DFT results

h-TiAl$_2$(100), 5.9 Å slab by PBE => specific surface energy 1.7 J m⁻²
RuCo5Ni (Cm), (010) surface, 3.8 Å film by SevenNet-l3i5 (machine-learned potential) => specific surface energy 2.4 J m⁻²
periclase (magnesia), (110) slab, 6.0 Å slab by LDA (remark: doubtful: it includes the strain energy of another functional's geometry) => specific surface energy 2.4 J m⁻² [experiment: MgO (Fm-3m): mean surface energy 1.2 J/m² (298 K)]
half-Heusler NiMnSb (F-43m), (110) surface, 4.1 Å film by PBEsol => specific surface energy 1.4 J m⁻²
wurtzite cadmium telluride(10-10), 11.8 Å slab by PBEsol (remark: doubtful: it includes the strain energy of another functional's geometry) => specific surface energy 0.2 J m⁻²
orthorhombic Ni$_3$Pd(100) (Pmmn, #59), 6.3 Å slab by PBE => specific surface energy 1.6 J m⁻²
α-quartz silicon dioxide(0001), 7.3 Å slab by SevenNet-l3i5 (machine-learned potential) => specific surface energy 2.2 J m⁻² [experiment: SiO2 (quartz, P3121): mean surface energy 0.78 J/m² (powder)]
orthorhombic VWGe$_2$Si$_2$(010) (Cmmm, #65), 16.1 Å slab by PET-OMat-S (machine-learned potential) => specific surface energy 1.6 J m⁻²
rock-salt zirconium mononitride(001), 6.8 Å slab by WC (remark: doubtful: it includes the strain energy of another functional's geometry) => specific surface energy 1.6 J m⁻²
trigonal Cd$_2$AsCl(11-20) (P3m1, #156), 6.7 Å slab by RPBE (remark: doubtful: it includes the strain energy of another functional's geometry) => specific surface energy 0.2 J m⁻²
FeB-type YPt (Pnma), (010) surface, 9.0 Å film by PET-MAD-S 1.6 (machine-learned potential) => specific surface energy 1.4 J m⁻²
OsSbSe (P21/c), (100) surface, 11.7 Å film by PET-OMAD-S (machine-learned potential) => specific surface energy 1.2 J m⁻²
Ga5P2As3 (Imm2), (100) surface, 5.9 Å film by PET-OMAD-S+D3(BJ) (machine-learned potential) => specific surface energy 1.0 J m⁻²
rhombohedral Hf$_2$Zr$_2$N$_3$(11-20) (R3m, #160), 6.4 Å slab by r2SCAN+rVV10 (remark: doubtful: it includes the strain energy of another functional's geometry) => specific surface energy 2.7 J m⁻²
tetragonal LiBeAs(100) (P4/nmm, #129), 11.3 Å slab by PBEsol (remark: doubtful: it includes the strain energy of another functional's geometry) => specific surface energy 0.7 J m⁻²
zinc-blende indium(III) phosphide(110), 4.2 Å slab by PBEsol => specific surface energy 0.6 J m⁻² [experiment: surface energy 0.86 J/m² (single crystal, (110) face, indentation bend fracture)]